Calculated properties

r2SCAN meta-GGA run on Rh4SmB4 (space group P42/nmc) finished: Sm RMS displacement per axis at 298 K = 0.069 Å, Rh RMS displacement per axis at 298 K = 0.066 Å, B RMS displacement per axis at 298 K = 0.082 Å
r2SCAN+U run on PdFe2MgO6 (space group R3), evaluated at temperature T = 600 K finished: κL along a = 5.9 W m-1 K-1, lattice thermal conductivity along [010] = 5.9 W m-1 K-1, κL along c = 6.8 W m-1 K-1
r2SCAN+rVV10 run on PdSeO3 (palladium(II) selenite) (space group P21/m), evaluated at temperature T = 600 K finished: 50% quantile of the κL-weighted phonon frequency distribution = 51 cm^-1, 90% quantile of the κL-weighted phonon frequency distribution = 208 cm^-1
r2SCAN and HSE06 run on CaRuO4 (space group I41/amd) finished: largest ωLO among the polar modes = 884 cm^-1